We ran r2SCAN-D4//ωB97X-D3(BJ) on the gas-phase ligand exchange MoO2(acac)2 + SiH(CH3)3 → MoH(O)2(acac) + Si(CH3)3(OC(CH3)(CHC(CH3)(O))) (acac: acetylacetonate) (remark: not checked against measurements; part of the path wasn't followed, so the barrier may be higher) and found that its activation enthalpy at 298 K (from separated reactants, singlet path) is 130.7 kJ/mol.

We ran PBEsol on the band of the bend of OH bonded to Si (mixed with the Si-O stretch of OH bonded to Si; motion of the slab's own bonds; 7 modes per cell) at the reacting site after the step O-H* + HfCl4 → O-HfCl3* + HCl on 4H-SiC(0001) surface with each topmost Si atom terminated by one OH group (1.0 nm² surface cell) (remark: not checked against measurements; an idealized termination; the product may have lower forms; rough, from few k-points) and found that its infrared intensity (per cell, summed over both in-plane directions) is 700 km/mol.

When the gas-phase protolysis GeH4 + CH3CH2OH → GeH3OCH2CH3 + H2 is calculated with ωB97M-V//ωB97X-D3(BJ) (remark: this method missed its lab check on activation energies), the activation enthalpy at 298 K (from separated reactants, singlet path) is 174.4 kJ/mol.

When gaseous SnF2(OH)2 (name: difluorodihydroxotin) is calculated with binary-encounter-Bethe (BEB) theory on G0W0 levels//ωB97X-D3(BJ) (remark: this method missed its lab check), the peak total electron-impact ionization cross section is 9.18 Å².

We ran LAK on r2SCAN geometries on an O atom (bonded to 1 In and 2 Ga at 1.90 to 2.18 Å) in a-InGaO (In:Ga = 2:1) (defect-free quenched configuration #8) (remark: such values missed their lab check; a learned potential made the glass) and found that its quadrupole coupling C_Q of ¹⁷O is -3.72 MHz.

When an O atom (bonded to 1 In and 2 Ga; 2.72 Å from the defect) at an O vacancy holding one H (charge -1; as H on metal; the missing O was bonded to 1 In and 2 Ga; nearest metals Ga at 1.6 Å, Ga at 1.6 Å, In at 2.3 Å, In at 3.4 Å and Ga at 3.6 Å) in a-InGaO (In:Ga = 1:1) is calculated with LAK on r2SCAN geometries (remark: such values missed their lab check; a learned potential made the glass; metals trap two of the electrons, and in HSE06 such forms are almost never as stable as charge +1), the quadrupole coupling C_Q of ¹⁷O is 5.72 MHz.

When CHC(CF3)(O)O(ads) → CHC(CF3)O(ads) + O(ads) on the Ir(100) surface is calculated with RPBE//rev-vdW-DF2 (remark: not checked against measurements), the reaction energy (each species adsorbed separately) is -0.53 eV.

When an O atom (bonded to 1 In, 1 Ga and 1 Zn; 2.94 Å from the defect) at interstitial H (charge -1; as H on metal; nearest metals Zn at 1.7 Å, In at 1.8 Å, Ga at 2.8 Å, Ga at 2.9 Å and Ga at 3.4 Å) in amorphous indium gallium zinc oxide with an atomic ratio of In:Ga:Zn = 1:4:1 is calculated with HSE06 on r2SCAN geometries (remark: such values missed their lab check; a learned potential made the glass; usually not the lowest form at this charge), the quadrupole coupling C_Q of ¹⁷O is 6.06 MHz.